DFT results

With HSE06@PBE, we obtain for the Al₃Sb₂As(112̄0) surface [P3m1, #156] (8.6 Å film) a CBM depth below vacuum of 3.88 eV. Calculations on the YAlInN₃(112̄0) surface [P3m1, #156] (6.5 Å film) with r2SCAN0 yield a theoretical E_g of 1.58 eV. With r²SCAN, we obtain for the NbAlN₂(112̄0) surface [P3̄m1, #164] (4.3 Å film) a N(E) within ~0.2 eV of E_F of 0.384 states/eV per atom. With HSE06@PBE, we obtain for the perovskite sodium antimonate(100) surface [Pnma, #62] (8.2 Å film) a VBM depth below vacuum of 7.52 eV. Calculations on a neutral Se vacancy in HfSe2 [P-3m1] (under -1.5% of biaxial strain in the (0001) plane, 27-atom cell, Hf-rich) with PET-OMAD-S (machine-learned potential) (remark: doubtful: it includes the strain energy of another functional's geometry) yield a defect formation energy of 0.96 eV. Calculations on a sheet of PtS2 [P-3m1] (3 layers) with PBE+D3(BJ) yield a cleavage energy E_cl of 0.62 J/m2. With MACE-MPA-0 (machine-learned potential), we obtain for Li₂BaMgAs₂O₈ [P3̄, #147] a bulk modulus of 82 GPa. With rev-vdW-DF2, we obtain for the WZ aluminum arsenide(101̄0) surface (3.5 Å film) (remark: doubtful: it includes the strain energy of another functional's geometry) a surface formation energy of 0.67 J/m2. Calculations on a substitutional Zr impurity at the Ta site (6-fold site) in Ti₃Ta₃Al₂C₄ [P3̄m1, #164] (1 in 12) with r²SCAN yield a N(E) within ~0.4 eV of E_F of 0.300 states/eV per atom. With optB88-vdW, we obtain for a nanosheet of HfTiS₂Se₂ [P2/m, #10] (2 layers) a work function φ of 5.82 eV. With GGA-PBEsol, we obtain for P substituting for Se in Zn2SSe [P-4m2] (under -0.8% of biaxial strain in the (001) plane, 1 in 8) a theoretical maximum bandgap in the neighbourhood of the Fermi energy of 1.487 eV and a theoretical energy gap between occupied and unoccupied states of 0.000 eV. Calculations on LuInO₃ [R3̄, #148] with r²SCAN yield a formation energy from the elements of -2.84 eV atom⁻¹.